Formula  Space group  System  Method  Remark  E_vac − E_VBM [eV]
orthorhombic Ga2BN3  Imm2, no. 44  (100) surface plane, 8.8 Å thick layer  DFT (LDA)  -  5.7
tetragonal Tl2MgSiTe4  I-42m, no. 121  (100) surface plane, 8.3 Å thick layer  DFT (LDA)  -  5.6
hexagonal yttrium fluoroselenide  P6_3/mmc, no. 194  (10-10) surface plane, 3.5 Å thick layer  hybrid DFT (HSE06)  -  6.2
Th2S2SeH2  -  nanosheet  optB86b-vdW  -  7.3
Pb4SnTe5  I4/mmm  (100) surface, 9.1 Å film  DFT (r2SCAN)  -  4.7
trigonal CoAs2O6  P-31m, no. 162  (10-11) surface plane, 12.1 Å thick layer  DFT-PBEsol  not the ground state  6.0
H3OBr  -  V_O⁰ center in a sheet, calculated in a cell of 35 atoms  r2SCAN+D3(BJ)-ATM  doubtful  7.6
vacancy-ordered double perovskite rubidium hafnium chloride  -  (111) surface plane, 17.5 Å thick layer  TM  -  7.0